Computed values

[GGA-PBEsol] AgSTeY [#25], on the lattice of ScAgSTe (remark: doubtful): conduction-band effective mass = 0.44 m0
[GGA-PBE] Ba2O6TiZr [#99], -3.6% biaxial strain in the (001) plane: conduction-band effective mass = 0.72 m0
[GGA-PBEsol] GeMgO4Zn2 [#111] (remark: doubtful): conduction-band effective mass = 0.50 m0
[GGA-PBEsol] HgPbTe4Zn2 [#8]: conduction-band effective mass = 0.37 m0
[vdW-DF-cx] WMoO6 [P4/n], -1.5% uniaxial strain along [100] (remark: doubtful: the result may have an error that comes from the set-up or the analysis): conduction-band effective mass = 0.25 m0
[DFT-LDA] GeIn2Na2S6 [#9]: conduction-band effective mass = 0.27 m0
[r2SCAN meta-GGA] AgReO4 [I41/a], +2.4% biaxial strain in the (100) plane: conduction-band effective mass = 1.13 m0
[GGA-PBEsol] MoO9W2 [#65], +0.8% biaxial strain in the (001) plane (remark: doubtful: the gap is so narrow that the bands may be inverted): conduction-band effective mass = 0.23 m0
[PBEsol+D3(BJ)] Hg3Mg2STe4 [#8] (remark: doubtful: the gap is so narrow that the bands may be inverted): conduction-band effective mass = 0.04 m0
[GLLB-SC] hexagonal BN, +2% uniaxial strain along [0001]: conduction-band effective mass = 0.71 m0
[GGA-PBE] F4LiSc [#166] (remark: doubtful): conduction-band effective mass = 8.23 m0
[SCAN] delafossite AlCuO2 [#166]: conduction-band effective mass = 0.72 m0